| formula | symmetry | case | functional | remark | result |
|---|---|---|---|---|---|
| BiAuCl6 | P-1 | (101) surface, ending in Cl (out of 4 Cl) over Cl, Cl, 3 Cl (out of 4 Cl) and Cl, from the bulk band edges | r2SCAN+rVV10 | - | VBM depth below vacuum 8.33 eV |
| (100)-oriented Ga4 Pd1 Rh1 Sr2 surface | Amm2 | outermost layer a half layer of Ga, subsurface SrPd | r2SCAN meta-GGA | - | work function 3.35 eV |
| Cd1 F8 Hg2 | P-1 | - | r2SCAN+rVV10 | - | repeat distance per layer in the bulk 4.80 Å; shortest distance between atoms in adjacent layers 2.63 Å |
| (010)-oriented F5 Sr1 V1 surface | P2_1/c | outermost layer a half layer of F, subsurface F | r2SCAN+U | - | computed band gap at the surface 1.16 eV |
| F6 Mg1 Rh1 | R-3 | neutral Mg vacancy, magnesium chemical potential at its upper limit | r2SCAN meta-GGA | - | ΔEf 9.94 eV |
| Al1 Ba1 Nb1 O5 | C2/c | Nb vacancy | DD-RSH-CAM | further charges may be stable | (+3/-1) level relative to the valence band maximum 2.76 eV; (+3/-1) level's depth below the conduction band minimum 3.12 eV; (-1/-3) level relative to the valence band maximum 2.99 eV; (-1/-3) level's depth below the conduction band minimum 2.89 eV; (-3/-5) level relative to the valence band maximum 4.15 eV; (-3/-5) level's depth below the conduction band minimum 1.73 eV |
| hafnon (HfSiO4) | - | P incorporated on the Si sublattice neighboring P incorporated on the Si sublattice | PBE0 | some electrons of P_Si–P_Si(-4) may be the host's own; P_Si–P_Si(-4) may not be converged; some electrons of P_Si–P_Si(-6) may be the host's own; P_Si–P_Si(-6) may not be converged; the host may rearrange around P_Si–P_Si(-6) | (-4/-6) level relative to the valence band maximum 7.21 eV |
| monoclinic HfO2 | P2_1/c | interstitial F atom neighboring N incorporated on the O sublattice | r2SCAN meta-GGA | N_O–F_i(0) can rearrange into a lower defect; N_O–F_i can rearrange into a lower defect; F_i can rearrange into a lower defect | pairing energy (positive = bound) for N_O⁺¹ + F_i⁻¹ -> (N_O–F_i)⁰ 1.53 eV |
| B4 Nb3 | Immm | dilute La incorporated on the Nb sublattice | r2SCAN meta-GGA | with a chemical potential of -1.2 eV for the replaced atom | enthalpy of solution from the pure element 3.62 eV |
| fluorite CaF2 | - | O incorporated on the F sublattice neighboring Na incorporated on the Ca sublattice | r2SCAN meta-GGA | - | (-1/-2) level relative to the valence band maximum 4.10 eV |
| (20-1)-oriented Ni1 S8 V4 surface | C2/m | outermost layer a half layer of Ni, subsurface S, 2 S, S and 3 V, from the bulk band edges | r2SCAN meta-GGA | - | VBM depth below vacuum 5.41 eV |
| Al1 Cd1 Cu1 Te3 | Cm | Te vacancy, Wyckoff position 2a (0.83, 0, 0.61) | DD-RSH-CAM | - | (+2/0) level relative to the valence band maximum 0.28 eV; (+2/0) level's depth below the conduction band minimum 1.60 eV; (0/-1) level relative to the valence band maximum 1.45 eV; (0/-1) level's depth below the conduction band minimum 0.43 eV; (-1/-2) level relative to the valence band maximum 1.56 eV; (-1/-2) level's depth below the conduction band minimum 0.33 eV |